When Sc3NiB7 (space group Cmcm) is calculated with DFT (r2SCAN), the resistivity times mean free path along worst axis is 40.3 ×10⁻¹⁶ Ω m².

We ran DFT (r2SCAN) on SrZn5 (space group P6/mmm) (remark: metallic, and in good metals electrons carry most of the heat) and found that its electronic thermal conductivity by Wiedemann Franz at 300 K is 48 W/(m K), its bulk over shear modulus is 1.77, its longitudinal sound speed is 4.26 km/s, its transverse sound speed is 2.42 km/s, its mean sound speed is 2.69 km/s, its Debye temperature is 304 K and its minimum lattice thermal conductivity is 0.73 W/(m K).

We ran DFT (r2SCAN) on Y6Pd5Pt (space group Cmmm) and found that its reflectance (450 nm) is 34 %, its reflectance (550 nm) is 47 %, its reflectance (633 nm) is 59 % and its reflectance (650 nm) is 60 %.

When Y2Ni2Cu (space group Immm) is calculated with DFT (r2SCAN), the formation energy is -0.3 eV per atom.

We ran DFT (r2SCAN) on CaMgAg2Sb2 (space group Pm) and found that its resistivity times mean free path along worst axis is 366 ×10⁻¹⁶ Ω m².

We ran r2SCAN+rVV10 on ZrSnS4 (space group C2/m) and found that its gap slope with pressure is -159 meV/GPa, its theoretical gap slope with log volume is 4.11 eV, its theoretical least direct gap slope with log volume is 3.07 eV and its hydrostatic bulk modulus is 25.9 GPa.

When Mg2ZnAl (space group Cm) is calculated with DFT (r2SCAN), the reflectance (450 nm) is 87 %, the reflectance (550 nm) is 87 %, the reflectance (633 nm) is 86 % and the reflectance (650 nm) is 87 %.

We ran r2SCAN+rVV10 on Ba3In8Bi3 (space group Immm) and found that its reflectance (450 nm) is 60 %, its reflectance (550 nm) is 61 %, its reflectance (633 nm) is 63 % and its reflectance (650 nm) is 64 %.

We ran r2SCAN+rVV10 on La6AsSe5 (space group C2/m) and found that its resistivity times mean free path along worst axis is 16.5 ×10⁻¹⁶ Ω m².

We ran DFT (r2SCAN) on Zr3Fe4As4 (space group Pm) and found that its states at the Fermi level per eV per atom of its element (Zr 4d) is 0.36, its states at the Fermi level per eV per atom of its element (Fe 3d) is 0.39, its states at the Fermi level per eV per atom of its element (As 4s) is 0.007 and its states at the Fermi level per eV per atom of its element (As 4p) is 0.073.

When Ba3InTi2O9 (space group P-3m1) is calculated with DFT (r2SCAN), the formation energy is -3.0 eV per atom.

We ran DFT (r2SCAN) on MoFe2 Laves phase (space group P6_3/mmc) and found that its reflectance (450 nm) is 62 %, its reflectance (550 nm) is 61 %, its reflectance (633 nm) is 62 % and its reflectance (650 nm) is 62 %.